Simulation summary

ZnInGaO4 (indium gallium zinc oxide) (space group R3m), Fe_In defect, modeled as ordered, net defect charge +1 e, N↑ − N↓ = 4; r2SCAN meta-GGA; on-site force constant of Fe (softest direction): 9.9 eV/Å²; on-site force constant of Fe (intermediate direction): 18.6 eV/Å²; on-site force constant of Fe (stiffest direction): 21.0 eV/Å²